Computed values

Compound & Symmetry & Functional & Remark & ΔH$_{mix}$ from the Cmcm end members Si and Sn [meV per atom] \\
\hline
SnSi$_{3}$ & Cm & OFR2 & doubtful: it includes the strain energy of another functional's geometry & 93.54 \\